First-principles data

compound	space group	case	functional	remark	result
gaseous FeCpMe(CO)	-	name: carbonyl(cyclopentadienyl)(methyl)iron	PBE0-D3(BJ)//ωB97X-D3(BJ)	not checked against measurements	vertical ionization potential 7.34 eV; vertical first electron affinity 0.69 eV; electron affinity (adiabatic) 0.96 eV; vertical photodetachment energy of the anion 1.05 eV
interstitial H in amorphous In-Ga oxide (In:Ga = 2:1)	-	-	HSE06 (relaxed in HSE06)	a learned potential made the glass; not checked against measurements; only 12 of 32 sites gave a value; in r2SCAN it would probably ionise first at some sites; a larger cell would probably lower r2SCAN's barrier at most sites	site-to-site spread (SD) of the lowest single-jump barrier, metal-site H to OH, q = -1 0.54 eV
Si substituting for Ir at the Σ5 (310)[001] symmetric tilt grain boundary in CsCl-type IrAl	-	one solute atom per 0.85 nm²	RPBE	not checked against measurements	change in ideal work of separation per segregant atom, Rice-Wang thermodynamic model, segregant at its most favourable site on either fracture surface (negative if embrittling) -1.00 eV
Dy2O3	Ia-3	S on O's site, in the growth that favours it most, with chemical potentials relative to the elements of -0.59 eV for S and -2.25 eV for O	r²SCAN with HSE06 band edges	the guest's 4f shell is frozen; not checked against measurements	formation energy in the +2 charge state with the Fermi level at the valence band maximum -1.02 eV; formation energy in the 0 charge state with the Fermi level at the valence band maximum 2.35 eV; formation energy in the -1 charge state with the Fermi level at the valence band maximum 7.54 eV; formation energy for EF in the middle of the band gap 2.35 eV
gas-phase dissociative electron attachment e⁻ + MoCp2Br → MoCp2 + Br⁻	-	-	r²SCAN-D4//ωB97X-D3(BJ)	not checked against measurements	reaction threshold energy from thermochemistry at 0 K -0.30 eV
Al(C2H5)Cl2 adsorbed on Al-terminated Al3Ti(110)	-	-	detailed balance with unit sticking on optB88-vdW//rev-vdW-DF2	the same calculation in rev-vdW-DF2 missed its lab check on binding energies	log10(k_des/s⁻¹) at 200 °C -1.2; log10(k_des/s⁻¹) at 300 °C 2.0; log10(k_des/s⁻¹) at 400 °C 4.3
NO over a complete fcc-hollow H adlayer on Ru(0001)	-	molecular adsorption, coverage 0.99 nm⁻²	RPBE	not checked against measurements; a bond of the surface opens	ΔE_ads (negative means binding) -0.79 eV
gaseous MoCl3(OiPr)	-	name: trichloro(isopropoxo)molybdenum	PBE0-D3(BJ)//ωB97X-D3(BJ)	the singlet is spin-contaminated, so the true gap is probably about twice this	electronic energy of the singlet state with respect to the triplet state 0.34 eV
Si at the Σ3 (112)[1-10] symmetric tilt grain boundary in fcc Ir	-	substituting for Ir, 2.76 solute atoms per nm²	PBEsol with spin–orbit coupling + Landauer transport	the same calculation in r2SCAN missed its lab check on pure metals' clean boundaries; may not be converged	ΔγGB (specific resistance change from the clean GB) 0.113 fΩ m²; RA 0.714 fΩ m²; mean reflection coefficient for electrons 57.6 %; Landauer conductance per unit area 0.8064 ×10¹⁵ S/m²
Cu adatom on free-standing 1H-WSe2 monolayer with a WSe_6 vacancy, one W removed with all six nearest Se	-	-	r²SCAN+rVV10	this method missed its lab check; the empty opening is metastable	Eb at the lowest-energy site, relative to the free atom (positive = bound) 4.63 eV; relative energy of the deepest site (zero: Cu atom in its bulk) -0.49 eV; energy relative to an adatom on the pristine sheet at its deepest site -3.31 eV
α-cristobalite SiO2(101) with 4.9 single silanols per nm²	-	band of the O-H stretch of OH bonded to Hf and Zr (one mode per cell) at the reacting site after the step Hf-O-H* + ZrCl4 → Hf-O-ZrCl3* + HCl (earlier: HfCl4 binds at O-H and loses Cl as HCl, then H2O replaces the grafted group's Cl with OH, releasing HCl (three times)), 1.6 nm² cell	r²SCAN+rVV10	such values missed their lab check in r2SCAN+rVV10; the product may have lower forms	harmonic vibrational wavenumber ν̃ 3797 1/cm; Morse-corrected vibrational frequency 3610 1/cm; harmonic wavenumber with deuterium substituted for hydrogen 2765 1/cm
amorphous InGaZnO4 of low density (5.24 g/cm³)	-	Zn atom (bonded to 4 O; 2.98 Å from the defect) at an O vacancy holding one H (charge +1; as H on metal; the missing O was bonded to 1 Ga and 2 Zn; nearest metals Ga at 1.9 Å, Zn at 2.1 Å, Zn at 2.2 Å, Zn at 3.0 Å and Ga at 3.0 Å)	DFT (r2SCAN)	not checked against measurements; a learned potential made the glass; includes a lasting rearrangement of the glass; without the cell's charged background, about 0.2 eV higher per unit of positive charge; with the core hole its sign may differ	initial-state Zn 1s core-level shift (CLS) from the mean Zn binding energy in the defect-free film -0.13 eV; Zn 1s binding energy shift in the initial-state approximation, relative to the same atom without the defect -0.39 eV